DFT results

Compound, Case, Theory, Remark, Result
SiO2 on Si(001) (model 4), "Si dangling bond (backed by three O) (charge +1; 4.3 Å into the amorphous SiO2 from the interface; nearest its centre are Si at 0.0 Å, O at 1.6 Å and O at 1.6 Å) in a stack", PBEsol on HSE06 geometries, atoms' shifts narrowly missed their lab check; one small model of the interface, defect-induced initial-state O 1s core-level shift for one atom 3.7 Å from the defect center 1.37 eV; mean initial-state O 1s core-level shift (CLS) in binding energy due to the defect for 2 atoms at 3.8 Å from its centre 0.59 eV
SiO2/4H-SiC(11-20), "O vacancy (charge 0; 4.0 Å into the amorphous SiO2 from the interface; nearest its centre are Si at 1.3 Å, Si at 1.4 Å and O at 2.3 Å) in a stack", PBEsol on HSE06 geometries, atoms' shifts narrowly missed their lab check; one small model of the interface, defect-induced initial-state O 1s core-level shift for one atom 2.6 Å from the defect center 0.02 eV; mean initial-state O 1s core-level shift (CLS) in binding energy due to the defect for 2 atoms at 3.2 Å from its centre -0.02 eV; defect-induced initial-state Si 2p core-level shift for one atom 3.2 Å from the defect center 0.01 eV; defect-induced initial-state Si 2p core-level shift for one atom 3.5 Å from the defect center 0.01 eV; mean initial-state O 1s core-level shift (CLS) in binding energy due to the defect for 2 atoms at 3.5 Å from its centre -0.02 eV; defect-induced initial-state Si 2p core-level shift for one atom 3.8 Å from the defect center -0.03 eV